Q: What does PBEsol give for Nb1 O2 S4 Sn1 Ta1 (space group #8) (remark: doubtful: the cell and its end members may not have kept one structure)?
A: The mixing energy relative to SnTaNbO<sub>6</sub> and SnTaNbS<sub>6</sub> in the Cm structure is -48.12 meV per atom.

Q: What does r2SCAN give for Nb1 O1 S5 Sn1 Ta1 (space group #8) (remark: doubtful: the cell and its end members may not have kept one structure)?
A: The mixing energy relative to SnTaNbO<sub>6</sub> and SnTaNbS<sub>6</sub> in the Cm structure is 9.880 meV per atom.